Computed values

We ran r2SCAN meta-GGA on OsIr in R-3m and found that its calculated density is 22.51 g/cm^3, its formation energy with respect to competing phases is 65 meV atom⁻¹, its energy of cohesion is 7.57 eV per atom and its density of states at the Fermi energy is 0.66 per eV per atom.
When TbCu4Ag in F-43m is calculated with r2SCAN meta-GGA, the calculated density is 9.74 g/cm^3, the formation energy with respect to competing phases is -39 meV atom⁻¹ and the density of states at the Fermi energy is 0.54 per eV per atom.
We ran r2SCAN meta-GGA on K2MgAu9 in P2/m and found that its calculated density is 12.05 g/cm^3, its formation energy with respect to competing phases is 10 meV atom⁻¹, its energy of cohesion is 3.17 eV per atom and its density of states at the Fermi energy is 0.22 per eV per atom.
When HfZr2Cl6 in Cm is calculated with r2SCAN+rVV10, the calculated density is 5.00 g/cm^3, the formation energy with respect to competing phases is 1 meV atom⁻¹ and the energy of cohesion is 4.92 eV per atom.
We ran r2SCAN+rVV10 on Tl2WO4 in C2/m and found that its calculated density is 8.23 g/cm^3, its formation energy with respect to competing phases is 9 meV atom⁻¹ and its energy of cohesion is 5.23 eV per atom. As measured, Tl2WO4 (hexagonal) has a density of 7.854 g/cm³.
When orthorhombic Cs₂ZnTe₂ in Ibam, orthorhombic is calculated with r2SCAN+rVV10, the calculated density is 4.65 g/cm^3, the formation energy with respect to competing phases is -49 meV atom⁻¹ and the energy of cohesion is 2.73 eV per atom.
We ran r2SCAN+D4 on orthorhombic Au in Cmcm, orthorhombic and found that its calculated density is 18.60 g/cm^3 and its density of states at the Fermi energy is 0.279 per eV per atom. Experimentally, Au (fcc, Fm-3m) has a density of 19.31 g/cm³.
When monoclinic Cd₂₃PtSe₂₄ in C2/m, monoclinic (no spin) is calculated with HSE06 hybrid DFT, the calculated density is 6.83 g/cm^3.